First-principles data

[r2SCAN meta-GGA] ScPdNi4 (F-43m), -1.5% uniaxial strain along [110]: volume = 12 Å³/atom